Calculated properties

Within HSE06+D3(BJ), an O vacancy near the interface of amorphous SiO2 on monolayer MoS2 (3.5 Å into the amorphous SiO2 from interface 2, at a site bonded to 2 Si) (remark: one site in one model; shallow levels aren't counted; includes a wider rearrangement of the stack) is found to have a most stable charge state for EF at the valence band maximum of monolayer MoS2 of 2 e and a most stable charge state for EF at the CBM of single-layer MoS2 of 0.00 e.